Computed values

Calculations on Y8Ni2Pd (No. 12) with DFT-r2SCAN yield a mean Bader basin volume (Y) of 21.4 Å³, a mean Bader basin volume (Ni) of 34.1 Å³ and a mean Bader basin volume (Pd) of 41.5 Å³.

With r²SCAN+rVV10, we obtain for Y6AuTe5 (No. 12) a mean Bader basin volume (Y) of 16.9 Å³, a mean Bader basin volume (Au) of 40.0 Å³ and a mean Bader basin volume (Te) of 41.0 Å³.